First-principles data

[r2SCAN ΔSCF on r2SCAN+rVV10 geometries] bare Si(100), with buckled dimers (p(2×2)), Cl atom (in Cl5Si2; bonded to Si; Cl-Si 2.09 Å) of reacted Si2Cl6 (split into Cl5Si2 (on Si) and Cl (on Si)), coverage 0.85 per nm² (remark: not checked against measurements; other products may be lower): core-level Cl 2p3/2 binding-energy shift (relative to Cl bonded to Si in gaseous Si2Cl6) = -1.27 eV, initial-state part of the Cl 2p3/2 shift (relative to Cl bonded to Si in gaseous Si2Cl6) = 0.60 eV, final-state (screening) part of the Cl 2p3/2 shift (relative to Cl bonded to Si in gaseous Si2Cl6) = -1.87 eV